Crystal & Space group & Theory & Remark & Result & experiment \\
\hline
rhombohedral Ho7FeI12 & R-3 & r2SCAN+rVV10 & - & bulk modulus K 23 GPa & - \\
La2BeGeO6 & Fm-3m & DFT (r2SCAN) & - & ΔEf -2.96 eV atom⁻¹ & - \\
Bi2Se3 & P63mc & hybrid DFT (HSE06) & - & computed band gap 0.73 eV & Bi2Se3 (tetradymite type, R-3m): band gap 0.28 eV \\
PdTa4Te4 & Pbam & rev-vdW-DF2 & - & ΔEf -0.21 eV atom⁻¹ & - \\
tetragonal Al4SiAs2Te & I-4 & DFT (r2SCAN) & - & ΔEf -0.40 eV atom⁻¹ & - \\
Sc7RhO12 & C2/c & hybrid DFT (HSE06) & - & computed minimum direct energy gap 3.53 eV; density ρ 4.33 g/cc; signed distance to the hull of all other phases (positive above) 9 meV/atom & - \\
orthorhombic CaNi2O4 & Fddd & hybrid DFT (HSE06) & the magnetic order is undecided & largest atomic magnetic moment 0.89 μ_B; magnetic polarization J 0.31 T; FM stabilisation energy against the most favourable competing order 0.0 meV per magnetic atom & - \\
Na2Gd2HfSi3O12 & Ibca & DFT (r2SCAN) & the magnetic order is undecided & largest atomic magnetic moment 6.89 μ_B; magnetic polarization J 0.00 T; FM stabilisation energy against the most favourable competing order -2 meV per magnetic atom & - \\
monoclinic Rb5Ti8O18 & Pm & DFT (r2SCAN) & - & rigidity modulus 36 GPa; elastic modulus 95 GPa & - \\
tetragonal Zn2SnGeP4 & I-4 & DFT (r2SCAN) & - & density ρ 4.36 g/cc; signed distance to the hull of all other phases (positive above) 7 meV/atom; cohesive energy per atom 3.23 eV atom⁻¹ & - \\
triclinic Ra(NO3)2 & P-1 & r2SCAN+rVV10 & - & density ρ 4.41 g/cc; signed distance to the hull of all other phases (positive above) 28 meV/atom; cohesive energy per atom 4.33 eV atom⁻¹ & - \\
orthorhombic Ge3Se5F2 & C222_1 & HSE06+D3 & - & magnetization M 0.00 μB/atom & - \\
trigonal MgSn5Si4Te12 & P312 & r2SCAN+rVV10 & - & ΔEf -0.22 eV atom⁻¹ & - \\
tetragonal Cs4Ta2Ni3Zn2As7 & P-4m2 & r2SCAN+rVV10 & - & volume 25.9 A^3/atom & - \\
trigonal Er2CoSbI2 & P3m1 & r2SCAN+rVV10 & 4f moments left out & magnetization M 0.00 μB/atom & - \\
tetragonal Hg3ZnTe4 & I-42m & r2SCAN+rVV10 & - & density ρ 7.41 g/cc; signed distance to the hull of all other phases (positive above) 4 meV/atom; cohesive energy per atom 1.97 eV atom⁻¹; density of states at the Fermi energy 0.00 per eV per atom & - \\
HfCoSi & Pnma & DFT (r2SCAN) & - & volume 14.3 A^3/atom & - \\
hexagonal Ga2O3 & P6_3/mmc & DFT (r2SCAN) & - & bulk modulus K 216 GPa & Ga2O3 (β, C2/m): bulk modulus 185 GPa (single crystal) \\
orthorhombic YCoWO6 & Pna2_1 & DFT (r2SCAN) & - & rigidity modulus 106 GPa; elastic modulus 269 GPa & - \\
cubic Sc6Zr2C7 & Fm-3m & hybrid DFT (HSE06) & - & computed band gap 0.00 eV & - \\
tetragonal Pb8Tc2O11 & P4/nnc & DFT (r2SCAN) & - & density ρ 7.84 g/cc; signed distance to the hull of all other phases (positive above) 186 meV/atom; cohesive energy per atom 4.29 eV atom⁻¹ & - \\
tetragonal HoPt8 & I4/mmm & DFT (r2SCAN) & - & bulk modulus K 232 GPa & - \\
rhombohedral CuGePSe & R3m & DFT (r2SCAN) & - & density ρ 5.02 g/cc; cohesive energy per atom 3.62 eV atom⁻¹; density of states at the Fermi energy 0.119 per eV per atom & - \\
monoclinic ScTi5N4 & C2/m & DFT (r2SCAN) & - & rigidity modulus 139 GPa; elastic modulus 338 GPa & - \\